Compound; Symmetry; Theory; Result
CdInPSe; R3m; r2SCAN+rVV10; energy of formation -0.5 eV/atom
Tm2CdS4; Fd-3m; r²SCAN; "rms displacement along one axis at 0 K (Tm) 0.036 Å; rms displacement along one axis at 0 K (Cd) 0.043 Å; rms displacement along one axis at 0 K (S) 0.051 Å"